{"compound": "Rb₂V₂O₃F₂", "space_group": "C2/m", "method": "PBE+U", "unit-cell edge length a [angstrom]": 12.25, "lattice parameter b [angstrom]": 8.760, "c [angstrom]": 6.774, "angle between the a and c axes of the conventional cell [deg]": 92.20}
{"compound": "ZrTi2NbSi8", "space_group": "Pm", "system": "+2% uniaxial strain along [100]", "method": "r²SCAN", "unit-cell edge length a [angstrom]": 7.280, "lattice parameter b [angstrom]": 3.581, "c [angstrom]": 7.204, "ρ_calc [g/cm^3]": 4.611, "average distance from each atom to its closest neighbor [angstrom]": 2.522, "shortest Nb–neighbor distance in the first coordination shell [angstrom]": 2.663}